Calculated properties

Compound & System & Functional & Remark & Bader atomic charge q(Cu) in the electronic ground state [e] & Bader charge of Cu with the core hole (hole charge included) [e] \\
\hline
adsorbate-free Cu(111) & surface Cu atom (bonded to H and 9 Cu, and to N of the adsorbate; 0.2 Å above the adsorbate-free surface's top heavy atom) beside the adsorbed product of the step N2H4 → NHNH2* + H* (N2H4 dissociates at a bond to H), θ = 1.14 nm⁻² & r²SCAN on r²SCAN+rVV10 geometries & the product may have lower forms & 0.26 & 0.76 \\